Compound; Case; Theory; Remark; C_Q (e²qQ/h) of ⁷¹Ga [MHz]; Asymmetry parameter of the nuclear quadrupole interaction
a-In–Ga–Zn–O with cation ratio In:Ga:Zn = 3:1:2; "Ga atom (with a share of the trapped electrons; neighbours O at 1.85, 1.88 and 1.90 Å; nearest metal In at 2.55 Å; 1.7 Å from the defect) at an O vacancy (charge 0; the missing O was bonded to 1 In, 1 Ga and 2 Zn; nearest metals Ga at 1.7 Å, In at 1.9 Å, Zn at 2.4 Å, Zn at 2.9 Å and Zn at 2.9 Å)"; HSE06 on r2SCAN geometries; "such values missed their lab check; a learned potential made the glass; includes a lasting rearrangement of the glass"; -15.9; 0.73